Simulation summary

Formula	Symmetry	Case	Theory	Remark	Ionisation energy [eV]
Rb₂Te₅	C2/m	(110) surface plane, 6.7 Å film	optB88-vdW	-	3.9
Ge₆SnSe₈	R-3	2D form, 2 layers	SOGGA	-	5.3
strontium selenite	P2₁/m	(001) surface plane, 12.5 Å film	r²SCAN	-	5.8
YHBrI	P6₃mc	2D form, 3 layers	r2SCAN+D3(BJ)	doubtful	6.0
K₂SCl₄Br₂	I4/m	(101) surface plane, 11.3 Å film	MS1	-	6.3
BaCaZnAs₂	Cmc2₁	(110) surface plane, 12.5 Å film	vdW-DF-C09	-	2.5
Rb₂CdF₂Cl₂	-	(100)-cut slab, about 9 Å thick (on the ordered crystal's own axes), with Hg for the outermost Cd	r²SCAN	-	5.7
TaIrO₄	C2/m	(100) surface plane, 11.9 Å film	GGA-PBEsol	-	6.3
strontium zinc oxide	R-3m	(11-20) surface plane, 3.8 Å film	EV93	-	4.8
anticotunnite magnesium silicide	-	(010) surface plane, 4.2 Å film	HSE	-	3.4
CaZnAs	C2/m	(010) surface, 10.5 Å film	GGA-PBEsol	-	3.5
GaAl₂As₃	Cmc2₁	(110) surface plane, 12.0 Å film	HSE	-	5.7
LaAt₃	-	substitutional I on the At site (IAt) (2-fold site) in a sheet, 1 in 24	r²SCAN	-	5.8
K2W2O7	P21/c	(010) surface, 20.6 Å film	HSE	-	6.4
Ga₅P₄As	I-4m2	(100) surface plane, 5.8 Å film	HSE	-	5.7
Ca₂LaBiO₆	R-3	(11-20) surface plane, 9.0 Å film	SOGGA	-	5.5
HgZnSSe	Pm	(010) surface plane, 18.1 Å film	vdW-DF2	-	5.8
In₃AlO₆	P-6m2	(11-20) surface plane, 3.4 Å film	HSE	-	7.6
Ga₂TeSe	Pnma	2D form, 2 layers	HISS+SOC	-	5.8
NbSeSI₂	P-1	2D form, 2 layers	optB88-vdW	-	5.4
Bi₅SbS₃Te₆	-	2D form	r2SCAN+D3(BJ)-ATM	doubtful	5.4
SnGe₂	Cmcm	(110) surface plane, 8.2 Å film, hydrogen-capped	GGA-PBEsol	-	4.6
CsFeGaF₆	P312	(11-20) surface plane, 5.4 Å film	r²SCAN	-	3.6
trigonal lithium hexafluorozirconate	-	(10-11) surface plane, 12.6 Å film	HISS	-	12.3